Simulation summary

LaNi4Si (lanthanum nickel silicide) in Cmmm, orthorhombic; hybrid DFT (HSE06); calculated band gap: 0.00 eV
LiLa2AuO2Te2 in P-4m2, tetragonal; WC; hole mass (harmonic mean over directions): 0.369 m_e